DFT results

With AMSET (r2SCAN's bands fitted to HSE06's, with spin-orbit coupling), we obtain for Ca2I2Po (#166) (temperature: 300, bands: hse06, carriers: holes, doping: 19) a polar optical phonon scattering rate of holes in the pure crystal at 300 K of 100.5 per ps and a Seebeck coefficient calculated with AMSET at 300 K and a hole concentration of 10¹⁹ cm⁻³ of 273 μV/K.
Calculations on Pt2Be3 (I4/mmm) with r2SCAN+rVV10 yield an intraband plasma frequency maximised over crystal directions of 6.46 eV and a ħω_p,max − ħω_p,min of 2.30 eV.